DFT results

Q: What does r²SCAN give for Fr2PdH6 in Fm-3m?
A: The calculated smallest direct gap is 3.762 eV.

Task: estimate the r²SCAN result for KLi2LuSb2 in C2/m.
Answer: calculated band gap 0.88 eV

Task: estimate the HSE result for Sb_P in Y8As4P3S in R-3m (1 of 6 replaced).
Answer: density of states within about 0.4 eV of the Fermi level 0.146 states/eV per atom

Task: estimate the SCAN+rVV10 result for the (001) monoclinic ZnAs2 surface (d_slab = 11.7 Å).
Answer: ionization energy 5.21 eV

Q: What does SevenNet-l3i5 (machine-learned potential) give for PdNi2Zn3 in P4/mmm?
A: The elastic constant C44 is 73.12 GPa, the Poisson's ratio (Hill average) is 0.389, the longitudinal speed of sound in a polycrystal is 4.816 km/s, the transverse speed of sound in a polycrystal is 2.056 km/s and the elastic Debye temperature is 295.0 K.

Q: What does HSE give for the (001) FrCdI3 surface in C2/m (d_slab = 6.1 Å)?
A: The surface energy is 0.03 J/m2.

Task: estimate the PET-OMat-S (machine-learned potential) result for Ir3PtAl4 in Pmmm.
Answer: volume 14.0 Å³/atom

Task: estimate the r²SCAN result for TaRh2 in I41/amd.
Answer: volume 14.9 Å³/atom

Q: What does SevenNet-0 (machine-learned potential) give for Rb2CaZn2S4 in C2/m?
A: The bulk modulus is 27 GPa.

Q: What does vdW-DF2 give for the (11-20) Ru3RhCo3 surface in R3m (d_slab = 5.2 Å)?
A: The net magnetic moment is 0.66 μB/atom.

Task: estimate the vdW-DF-cx result for the (110) CoNiSi surface in Pnma (d_slab = 4.4 Å).
Answer: work function 4.74 eV

Task: estimate the optB86b-vdW result for Lu substituting for Te (next to 3 As) in Ge2As2Te5 in P-3m1 (20% Lu).
Answer: calculated gap between filled and empty levels 0.000 eV

Task: estimate the TM result for the (0001) Pt7Au2 surface in P-31m (d_slab = 13.7 Å).
Answer: density of states within about 0.2 eV of the Fermi level 1.464 states/eV per atom

Task: estimate the GGA-PBEsol result for Mn_Ti in C11b Ti2Pd (1 of 18 replaced) (remark: doubtful).
Answer: net spin moment of the cell 2.538 μB

Q: What does rVV10 give for B substituting for P (site 4 of 4) in beta-ZnP2 in P21/c (1 in 16) (remark: doubtful: it includes the strain energy of another functional's geometry)?
A: The substitution energy is 2.20 eV.

Task: estimate the BLYP result for W_Mo (11-fold site) in Mo3Al8 in C2/m (1 of 9 replaced) (remark: doubtful: the average over energy may be far from the value at the Fermi level itself, and can even change the other way).
Answer: density of states within about 0.4 eV of the Fermi level 0.191 states/eV per atom